Simulation summary

Q: What does r2SCAN+rVV10 give for IrMgRbCl₆ (P312, No. 149)?
A: The calculated maximum gap around the Fermi energy is 2.607 eV and the calculated energy separation between the highest filled and lowest empty states is 2.607 eV.